monoclinic KWOF5 (Cm) / r2SCAN+rVV10 / ΔHf: -2.96 eV atom⁻¹
Zn2Ru2O7 (P-31m) / DFT-r2SCAN / ΔHf: -1.09 eV atom⁻¹
monoclinic LaCu5S4 (P2/m) / DFT-PBE / ΔHf: -0.65 eV atom⁻¹
rhombohedral Cs4Au2(CN)Cl (R3m) / r2SCAN+rVV10 / ΔHf: -0.77 eV atom⁻¹
Na3In3Te2Se4 (R3m) / DFT-r2SCAN / ΔHf: -0.88 eV atom⁻¹
monoclinic Li3NbO4 (P21/m) / DFT-r2SCAN / ΔHf: -2.60 eV atom⁻¹
Cs3As7 (P21/m) / r2SCAN+rVV10 / ΔHf: -0.46 eV atom⁻¹
trigonal CaBe2P2 (P-3m1) / DFT-PBE / ΔHf: -0.75 eV atom⁻¹
monoclinic Cs2Nb3O5Cl7 (C2/c) / r2SCAN+rVV10 / ΔHf: -2.40 eV atom⁻¹
Li2AgB2 (P-3m1) / DFT-r2SCAN / ΔHf: -0.10 eV atom⁻¹
orthorhombic Y3GaTe6 (Fdd2) / r2SCAN+rVV10 / ΔHf: -1.24 eV atom⁻¹
orthorhombic KCuPtSe3 (Cmcm) / DFT-PBE / ΔHf: -0.47 eV atom⁻¹
rhombohedral LiTaWO6 (R3) / DFT-r2SCAN / ΔHf: -2.57 eV atom⁻¹
Ti5O9 (P4/m) / r2SCAN+U / ΔHf: -3.15 eV atom⁻¹ [experiment: Ti5O9 (P-1): formation enthalpy = -4319.5 kJ/mol (298 K)]
monoclinic Pb2ZnWO6 (C2) / DFT-r2SCAN / ΔHf: -1.80 eV atom⁻¹
triclinic CuNi2TeO6 (P-1) / DFT-r2SCAN / ΔHf: -1.06 eV atom⁻¹
tusionite (MnSn(BO3)2) / r2SCAN+U / ΔHf: -2.38 eV atom⁻¹
orthorhombic GdCrRuB6 (Imm2) / DFT-r2SCAN / ΔHf: -0.48 eV atom⁻¹
ZrSnS4 (P-3m1) / r2SCAN+rVV10 / ΔHf: -1.16 eV atom⁻¹
tetragonal Mn2B (I4/mcm) / DFT-r2SCAN / ΔHf: -0.27 eV atom⁻¹ [experiment: formation enthalpy = -91.6 kJ/mol, or -0.316 eV/atom (tetragonal, 298 K)]
rhombohedral LiYS2 (R-3m) / DFT-PBE / ΔHf: -1.88 eV atom⁻¹
MnSc2TaN4 (Cmcm) / DFT-r2SCAN / ΔHf: -1.58 eV atom⁻¹
La2Mg3N4 (P-3m1) / DFT-r2SCAN / ΔHf: -1.00 eV atom⁻¹
zircon-type ScVO4 / DFT-PBE / ΔHf: -2.89 eV atom⁻¹